1. PdTiSe2 (C2/m): r2SCAN+rVV10 monolayer thickness between outermost atomic centers 5.92 Å, repeat distance per layer in the bulk 7.55 Å, d_min (interlayer, atom to atom) 3.63 Å
2. Ba6Ag2Ga (#69): r2SCAN+rVV10 monolayer thickness between outermost atomic centers 3.85 Å, repeat distance per layer in the bulk 7.63 Å, d_min (interlayer, atom to atom) 4.77 Å
3. Sn3O4 (#14): r2SCAN+rVV10 monolayer thickness between outermost atomic centers 5.29 Å, repeat distance per layer in the bulk 8.11 Å, d_min (interlayer, atom to atom) 3.72 Å
4. BN (#194): r2SCAN+rVV10 monolayer thickness between outermost atomic centers 0 Å, layer strain upon isolation from the bulk 0.0 %, repeat distance per layer in the bulk 3.29 Å, d_min (interlayer, atom to atom) 3.29 Å